DFT results

Task: estimate the r2SCAN meta-GGA result for the point defect B_C in Hf2CSb (R-3m, rhombohedral) (1-in-7 replacement).
Answer: substitution energy E_sub 0.53 eV

Task: estimate the WC result for a sheet of WSTe (Pm, monoclinic) (thickness 1 layer).
Answer: VBM depth below vacuum 5.02 eV

Task: estimate the PET-MAD-S 1.6+D3(BJ) (machine-learned potential) result for Cd4Zn6Se3STe6 (Cm).
Answer: Voigt–Reuss–Hill shear modulus 19.68 GPa, polycrystalline Young's modulus (Hill) 52.08 GPa, maximum zone-centre vibrational frequency of the computational cell 274.5 1/cm, formation energy referenced to the R3m phases of Cd2Zn3S2Te3 and Cd2Zn3Se2Te3 5.705 meV per atom, Hill-averaged Poisson ratio 0.324 and polycrystalline longitudinal sound velocity 3.666 km/s

Task: estimate the DFT (PBEsol) result for the neutral point defect Al_Co in CoAl11 (P-3m1, trigonal) (supercell of 48 atoms).
Answer: density of states N(E) averaged over approximately EF ± 0.4 eV 0.445 states/eV per atom, spin polarization near the Fermi level -1.87 % and maximum site-projected spin moment 0.305 μB

Task: estimate the r²SCAN+rVV10 result for the neutral point defect V_Ge (site 1 of 2) in RbKZnGe (Amm2, orthorhombic) (supercell of 32 atoms) (remark: doubtful: the moment doesn't fit the electron count, so bands are partly filled on this k-mesh).
Answer: calculated maximum bandgap in the neighbourhood of the Fermi energy 0.232 eV and calculated E_LUMO − E_HOMO 0.000 eV

Task: estimate the r²SCAN+rVV10 result for the point defect Ga_Co in Nb2Fe3Co (R-3m, rhombohedral) (1-in-4 replacement).
Answer: substitution energy E_sub -0.54 eV

Task: estimate the rMS-RPBEl result for Ti2NbRh3 (P4/mmm, tetragonal).
Answer: density of states N(E) averaged over approximately EF ± 0.4 eV 0.919 states/eV per atom

Task: estimate the PET-OMat-S (machine-learned potential) result for a neutral Fe vacancy in Fe3Al2Si (P63/mmc) (36-atom cell, from the pure elements).
Answer: defect formation energy 1.32 eV

Q: What does r2SCAN meta-GGA give for YRh4Si2 (P4_2/mnm, tetragonal)?
A: The a is 7.594 Å and the c lattice constant is 3.733 Å.

Q: What does DFT (PBEsol) give for the (110) face of YAg2Al2 (P4/nmm, tetragonal) (d_slab = 4.2 Å) (remark: doubtful)?
A: The density of states N(E) averaged over approximately EF ± 0.2 eV is 0.892 states/eV per atom.

Q: What does DFT-LDA give for the neutral point defect In_Au in TiAuIn2 (P4/mmm, tetragonal) (supercell of 32 atoms)?
A: The density of states N(E) averaged over approximately EF ± 0.4 eV is 0.522 states/eV per atom.

Task: estimate the HSE06 hybrid DFT result for NiCu4 (I4/m, tetragonal) (remark: doubtful: it includes the strain energy of another functional's geometry).
Answer: ΔHf 0.06 eV atom⁻¹